| Crystal | Symmetry | Functional | Result |
|---|---|---|---|
| Rb3Sr2USe6 (rubidium strontium uranium selenide) | C2/m | r²SCAN+rVV10 shifted to the HSE06 gap | refractive index at 589 nm normal to the ab plane 2.28; n_b(589 nm) 2.38; index of refraction for a-polarized light (589 nm) 2.38 |
| NdPdSb (neodymium palladium antimonide) | P63/mmc | DFT (r2SCAN) | stiffness matrix element C11 167 GPa; stiffness matrix element C12 101 GPa; stiffness matrix element C13 54.8 GPa; stiffness matrix element C33 103 GPa; stiffness matrix element C44 35.8 GPa |
| Rb2MnSnI6 (rubidium manganese tin iodide) | R-3 | r²SCAN+U+rVV10 | E_above_hull 40 meV/atom; density 4.46 g/cm3; formation energy E_f calculated with spin–orbit coupling (SOC) -1.056 eV/atom |
| K-Mg-Bi compound KMgBi | P4/nmm | r²SCAN+rVV10 shifted to the HSE06 gap | static refractive index n(0) 2.97; ε_∞ 8.84; real part of the complex refractive index at 589 nm 3.59; birefringence Δn at long wavelengths 0.122; birefringence at 589 nm 0.131; photon energy at which the direct absorption coefficient reaches 1 μm⁻¹ 1.13 eV |